Simulation summary

| Compound | Case | Theory | Remark | Result |
|---|---|---|---|---|
| free-standing (112) slab of tetragonal (P42/nmc) ZrO2 with 16 cation layers | indexed on a 3.6 × 3.6 × 5.2 Å cell, bare | PBEsol on r²SCAN+rVV10 geometries | not checked against measurements | E_surf (mean of both faces) 1.56 J m-2; relative energy ΔE referenced to monoclinic P21/c bulk 304.2 meV per cation; parent bulk phase energy with the monoclinic (P21/c) bulk set to zero 78.7 meV per cation; magnitude of the vacuum-level step across the film 0.00 eV |
| free-standing (-111) slab of monoclinic (P21/c) Hf0.5Zr0.5O2 with 5 cation layers | Hf and Zr in alternate planes, with 1 H2O taken up on each face per 44 Å² cell | one-shot HSE06 on r²SCAN+rVV10 orbitals and geometries | the same calculation in r2SCAN+rVV10 missed its lab check | E_surf (mean of both faces, relative to the crystal and free H2O at 0 K) 0.61 J m-2; mean H2O uptake energy per molecule, relative to the adsorbate-free film (negative if downhill) -1.290 eV |
| free-standing (-111) slab of monoclinic (P21/c) HfO2 with 8 cation layers | in-plane lattice relaxed, with areas as cut, bare | LDA on r²SCAN+rVV10 geometries | not checked against measurements | E_surf (mean of both faces) 1.32 J m-2; relative energy ΔE referenced to monoclinic P21/c bulk 225.1 meV per cation; magnitude of the vacuum-level step across the film 0.00 eV |